Calculated properties

Task: estimate the r²SCAN ΔSCF on r²SCAN+rVV10 geometries result for a surface Zr atom (bonded to 6 O, and to O of the adsorbate; 1.4 Å below the adsorbate-free surface's top heavy atom; one of 3 alike) beside intact adsorbed W(CO)6 on clean (-111) face of ZrO2 in the monoclinic phase (surface concentration Γ = 0.75 nm⁻²) (remark: its lab check passed, but had no case like this; its calibration, in a metal, may not carry over; less sure, as electrons probably drifted into a level that the hole pulls down; less sure for a transition metal in a compound).
Answer: Zr 3d5/2 binding energy (referenced to the vacuum level of the adsorbate-free surface, calibrated to one measured line) 186.74 eV

Q: What does RPBE give for trivalent Si (one dangling bond, neighbors Ge, O and Si) near the interface between SiO2 and (001)-oriented Si0.5Ge0.5 epitaxially strained to Si (0.7 Å into the Si0.5Ge0.5 from interface 2, total charge 0, reaction: Si• + HF → Si-F + H) (remark: one path at one site in one model; the released atom ends up bonded, not free; an end point may not be fully relaxed; the path dips below its start; not checked against measurements)?
A: The energy of the initial state with respect to the neutral dangling bond plus free HF is 0.86 eV.

Q: What does PBEsol on r²SCAN+rVV10 geometries give for the Gd-on-Hf substitutional defect at a head-to-tail 90° domain wall parallel to (011) in polar o-phase (Pca21) Hf0.5Zr0.5O2 (a twin that exchanges b and c, by the operation (a,c,b), cations ordered in planes that alternate along a, charge -1, defect at (0, 0, 0) of the non-polar parent's cell, one defect per 75 Å² of wall) (remark: not checked against measurements; the periodic cell distorts the wall's potential step; uncorrected for its images' field, which can attract the wall)?
A: The magnitude of the energy change of the defect from one domain to the other is 0.001 eV.

Task: estimate the r²SCAN result for Ti on Al's site at the perfect basal screw dislocation in AlN (P63mc) (Burgers vector 1/3⟨11-20⟩, line along ⟨11-20⟩, core structure: shuffle set, in the middle of a six-membered ring, one defect per 12.4 Å of line).
Answer: nearest-neighbor distance of Ti at the dislocation core, charge state +1 1.85 Å, Loewdin partial charge of the titanium atom at the dislocation core, for overall defect charge +1 1.31 e, distance of the lowest-energy site from the dislocation core centre, charge state +1 1.8 Å and percentage excess in Voronoi volume, in the pristine core, at its preferred site in charge state +1 2.7 %

Task: estimate the rev-vdW-DF2 result for the band of the bend of OH bonded to two Hf (the 2nd highest in wavenumber of 4 such; one mode per cell) at the reacting site after the step O-H* + MoO2Cl2 → O-MoO2Cl* + HCl on a-HfO2 terminated by OH at an areal density of 6.7 nm⁻² (1.2 nm² supercell) (remark: not checked against measurements; one small patch, and a learned potential made the glass; the product may have lower forms).
Answer: absolute IR intensity A per cell (E-field perpendicular to the surface) 3.6 km/mol

Q: What does HISS give for substitutional hydrogen on an oxygen site, H_O, in amorphous gallium tin zinc oxide (Ga:Sn:Zn = 1:2:4) (remark: a learned potential made the glass; not checked against measurements)?
A: The spread (1σ) over sites in the reaction energy per H of H2 gas filling the vacancy, with charge 0 empty and +1 filled and the Fermi energy at the CBM is 0.35 eV and the spread (1σ) over sites in the reaction energy per H of H2 gas filling the vacancy, with charge +2 empty and +1 filled and the Fermi energy at the CBM is 0.42 eV.

Task: estimate the DLPNO-CCSD(T)/CBS//B3LYP-D4 plus ωB97M-V/SMD solvation result for the reaction producing ScF(OH)(OOH)(H2O) plus Sc(OH)2(NH2)(H2O) from Sc(OH)2(NHScF(OH)(H2O))(H2O) and H2O2 in aqueous medium (1 M undissociated species in pure water, implicit solvent only) (remark: checked against only a few measurements).
Answer: ΔG at 25 °C -65.4 kJ mol⁻¹

Q: What does PBE0-D3(BJ) on r²SCAN+rVV10 geometries give for the reaction Zr-O + H2 → Zr-H + H-O of one molecule with one Zr-O bond in Zr2Al2O7 (amorphous) (a single bond of length 2.12 Å selected for low TS energy, target Zr bound to 6 O, departing O bound to 2 Al plus 1 Zr at 108° and 130° from the bond) (remark: barely checked against measurements; a learned potential made the glass; probably about 0.2 eV too low, to judge by coupled cluster on molecules; the search is unsure in glasses with a metal; the attacked bond doesn't fully break)?
A: The transition state energy ETS (referenced to the free gas and pristine glass) is 1.09 eV and the barrier height from the molecule's lowest-energy configuration adjacent to the bond is 0.82 eV.

Q: What does DD-RSH-CAM give for Rh_Al in In3AlAs4 (No. 215) (alloy with an ordered atomic arrangement) (remark: a charge may not be stable)?
A: The ZPL position for hole capture by a center of charge -1 is 0.59 eV.

Q: What does rev-vdW-DF2 give for the reaction AlH(EtCp)* → Al(EtCp)* + H* on Al/Ru-terminated RuAl(110) (remark: this method missed its lab check; an adsorbate's ring lies on the surface, and has nearly left its metal; no saddle, as the path falls straight to the products)?
A: The energy barrier of the proposed pathway from the adsorbed reactant is 0.02 eV.

Task: estimate the r²SCAN result for Ca diffusing by the vacancy mechanism in IrSi (No. 62) (Si-substitutional, in a pair with V_Si, axes chosen so that c > a > b) (remark: not checked against measurements; the whole cell distorts, so it may depend on the cell's size; an upper bound; activation energies built on it missed their lab check).
Answer: migration energy along [010] 2.14 eV, upper bound on the migration barrier within the (100) plane 2.74 eV, upper bound on the barrier to 3D long-range migration, Em 2.76 eV and peak energy of the highest impurity–vacancy exchange step, measured from the most strongly bound impurity–vacancy pair 0.83 eV

Q: What does PBEsol + Landauer transport give for F solute at the Σ9 (114)[1-10] STGB in fcc Cu (sitting substitutionally on Cu positions, solute excess counted as 3.69 solute atoms per nm²) (remark: the same calculation in r2SCAN missed its lab check on pure metals' clean boundaries; a lower structure may exist; the solute changed the boundary's structure; may not be converged)?
A: The solute-induced increase in specific grain boundary resistance is 0.271 fΩ m², the area-normalized resistance is 0.389 fΩ m², the mean electron reflectance is 30.6 % and the G/A (Landauer) is 0.7876 ×10¹⁵ S/m².